DFT results

Sr3Sc2O5I2 (I4/mmm)
functional: HSE06+D3
mean atomic volume: 18.7 Å³ per atom

Ta2O2(Se2O5)(SeO3)2 (Pc)
functional: r²SCANh
mean atomic volume: 14.2 Å³ per atom

Pb3O2Se (Cmcm)
functional: r²SCAN
mean atomic volume: 24.8 Å³ per atom

ordered Hg0.25Zn0.75Se (Pmn21)
functional: HSEsol
mean atomic volume: 23.7 Å³ per atom

MnPt7 (P4/mmm)
functional: r²SCAN
mean atomic volume: 15.1 Å³ per atom

Sr2PtGa (R3m)
functional: vdW-DF-cx
mean atomic volume: 32.6 Å³ per atom

CdZn2Se3 (Imm2)
functional: r²SCAN+rVV10
mean atomic volume: 24.2 Å³ per atom

Sr4V4O11 (C2)
functional: r²SCAN
mean atomic volume: 12.9 Å³ per atom

Pd6S (P21/c)
functional: r²SCAN
mean atomic volume: 15.2 Å³ per atom

BaAgBiSe3 (Cmcm)
functional: HSE
mean atomic volume: 28.0 Å³ per atom

Zn2Si2As3P (C2)
functional: r²SCAN
mean atomic volume: 20.8 Å³ per atom

NbVInC (P63mc)
functional: r²SCAN
mean atomic volume: 14.6 Å³ per atom

SrLu2Se4 (Pnma)
functional: r²SCAN+rVV10
mean atomic volume: 26.4 Å³ per atom

CuCo4GaSe8 (F-43m)
functional: r²SCAN
mean atomic volume: 18.3 Å³ per atom

Tl5PbBi2 (Pbam)
functional: r²SCAN+rVV10
mean atomic volume: 30.4 Å³ per atom

Sr3CaTi4O12 (Pm)
functional: HSE
mean atomic volume: 11.7 Å³ per atom